Compound; Symmetry; System; Functional; Energy relative to the unstrained cell [meV/atom]; Uniaxial stress, positive in tension [GPa]
GeC (germanium carbide); P6_3/mmc; -3.6% uniaxial strain along [0001]; rev-vdW-DF2; 2.815; -1.341